Computed values

InAl2 intermetallic in Immm was studied in PET-MAD-S 1.6 (machine-learned potential), where its heat of formation equals 0.15 eV atom⁻¹. Within RPBE, rock-salt InN is found to have a density of electronic states g(E) within roughly 0.2 eV on either side of the Fermi level of 0.024 states/eV per atom.